DFT results

## amorphous Ga-Zn-O with Ga:Zn = 5:1, Ga atom (bonded to 4 O at 1.82 to 1.88 Å), non-defective cell, melt-quench realization 7
HSE06 on r2SCAN geometries results
remark: such values missed their lab check; a learned potential made the glass
⁷¹Ga quadrupolar coupling constant C_Q: 15.5 MHz

## amorphous Ga-Zn-O with Ga:Zn = 2:1, Ga atom (bonded to 4 O; 3.49 Å from the defect) at interstitial H (charge -1; as H on metal; nearest metals Ga at 1.6 Å, Ga at 2.0 Å, Ga at 2.5 Å, Ga at 3.1 Å and Zn at 3.4 Å)
DFT (r2SCAN) results
remark: such values missed their lab check; a learned potential made the glass; usually not the lowest form at this charge; the sign means little, as η is near 1
⁷¹Ga quadrupolar coupling constant C_Q: 15.8 MHz
η (EFG): 0.98